Calculated properties

## Ag2CuSn in I-4m2
GGA-PBEsol results
remark: doubtful
⟨v_F⟩: 9.214 10⁵ m/s

## SrAg₂As₂ in I4/mmm, #139
MACE-MPA-0 (machine-learned potential) results
volume: 23 Å³/atom